* clean Pt(111), surface Pt atom (bonded to 9 Pt, and to Ta of the adsorbate; 0.1 Å above the adsorbate-free surface's top heavy atom; one of 2 alike) beside the adsorbed product of the step TaCl5 → TaCl4* + Cl*, at a coverage of 0.94/nm²: PBEsol ΔSCF on r2SCAN+rVV10 geometries (remark: its lab check passed, but had no case like this; the program warned about the relaxation's electronic state; the product may have lower forms) Pt 4f7/2 core-level binding energy relative to EF (calibrated against one experimental peak) 71.18 eV, binding energy offset of the platinum 4f7/2 photoemission peak from the substrate's own peak 0.12 eV